Computed values

GGA-PBEsol predicts that neutral Sb(Ge) in Au4GeSb3 (space group Pm-3m) (32-atom simulation cell) has an electronic density of states near the Fermi level (within about 0.4 eV) of 0.446 states/eV per atom.
OFR2 gives CoAu2AgIn (space group P3m1) an electronic density of states near the Fermi level (within about 0.4 eV) of 0.612 states/eV per atom, a spin polarisation near the Fermi level of -45.95 % and a largest local magnetic moment (spin contribution) of 1.681 μB.
HSE predicts that a neutral Au interstitial in Sr2Au3Ga6 (space group P31m) (33-atom cell) has an electronic density of states near the Fermi level (within about 0.4 eV) of 0.339 states/eV per atom.
r²SCAN gives Ag6Cu (space group Fmmm) an electronic density of states near the Fermi level (within about 0.4 eV) of 0.250 states/eV per atom.
GGA-PBEsol gives Y6BiSb2O6 (space group Fmmm) (remark: doubtful: it relaxed to a cell whose proportions differ from the given one's by over 8%) an electronic density of states near the Fermi level (within about 0.4 eV) of 0.144 states/eV per atom and an Y2BiO2–Y2SbO2 mixing energy (I4/mmm endmembers as reference) of 0.344 meV/atom.
GGA-PBEsol predicts that Ti2Ta5 (space group I4/mmm) has an electronic density of states near the Fermi level (within about 0.4 eV) of 1.536 states/eV per atom.
HSE gives Ti-site vanadium in Ti2Rh4Ni2B (space group I4/mmm) (1 of 8 replaced) an electronic density of states near the Fermi level (within about 0.4 eV) of 0.410 states/eV per atom.
LDA gives Ca(Mg) (13-fold site) in Mg2Ga (space group P-62m) (1 of 18 replaced) (remark: doubtful) an electronic density of states near the Fermi level (within about 0.4 eV) of 0.320 states/eV per atom.
optB88-vdW gives neutral C(i) in Ca2Pt4NiGe3 (space group P-4m2) (30-atom simulation cell) an electronic density of states near the Fermi level (within about 0.4 eV) of 0.554 states/eV per atom.
TPSS gives Si substituting for Sb in Pd2InSb (space group P-6m2) (1 in 8) an electronic density of states near the Fermi level (within about 0.4 eV) of 0.479 states/eV per atom.
r²SCAN gives neutral Va(Ga) in ordered HfPdCuIn0.5Ga0.5 (space group P-4m2) (32-atom simulation cell) an electronic density of states near the Fermi level (within about 0.4 eV) of 0.402 states/eV per atom.
r²SCAN predicts that HfZr3O (space group R-3m) has an electronic density of states near the Fermi level (within about 0.4 eV) of 0.747 states/eV per atom.
r2SCAN+rVV10 predicts that Sr2Ni4Ga3Sn (space group C222) has an electronic density of states near the Fermi level (within about 0.4 eV) of 0.568 states/eV per atom.
GGA-PBEsol gives neutral Va(Zn) in TiAuZn2 (space group Fm-3m) (32-atom simulation cell) an electronic density of states near the Fermi level (within about 0.4 eV) of 0.744 states/eV per atom.
HSE12s predicts that Li(Mg) (12-fold site) in Mg2ScCu (space group C2/m) (1 of 16 replaced) has an electronic density of states near the Fermi level (within about 0.4 eV) of 0.570 states/eV per atom.
r²SCAN gives neutral Sr(Al) in SrLa2AlO (space group P4/mmm) (30-atom simulation cell) an electronic density of states near the Fermi level (within about 0.4 eV) of 0.674 states/eV per atom.
r²SCAN gives ordered Sn0.5Si3.5Ge3C (space group Imm2) an electronic density of states near the Fermi level (within about 0.4 eV) of 0.160 states/eV per atom.
optB88-vdW predicts that Mn8Si (space group I4/mmm) has an electronic density of states near the Fermi level (within about 0.4 eV) of 1.278 states/eV per atom.
r²SCAN gives Cu4Li3 (space group C2/m) an electronic density of states near the Fermi level (within about 0.4 eV) of 0.283 states/eV per atom.
GGA-PBEsol predicts that neutral Ni(Cu) in TiNi2Cu (space group P4/mmm) (32-atom simulation cell) has an electronic density of states near the Fermi level (within about 0.4 eV) of 0.504 states/eV per atom.
GGA-PBEsol gives neutral Va(Pd) (12-fold site) in MgPd7Sb2As2 (space group C2/m) (48-atom simulation cell) an electronic density of states near the Fermi level (within about 0.4 eV) of 0.452 states/eV per atom.
HSE gives SrPbCuO3 (space group C2/c) an electronic density of states near the Fermi level (within about 0.4 eV) of 0.105 states/eV per atom.
r2SCAN-L predicts that neutral Ti(Ga) in MgTiGa2 (space group P4/mmm) (32-atom simulation cell) has an electronic density of states near the Fermi level (within about 0.4 eV) of 0.484 states/eV per atom.
r²SCAN gives a neutral Pd-on-Fe antisite in FePt6Pd (space group P4/mmm) (32-atom cell) an electronic density of states near the Fermi level (within about 0.4 eV) of 1.011 states/eV per atom, a spin polarisation near the Fermi level of -8.54 %, a net magnetic moment of the simulation cell (spin only) of 17.4 μB and a largest local magnetic moment (spin contribution) of 3.512 μB.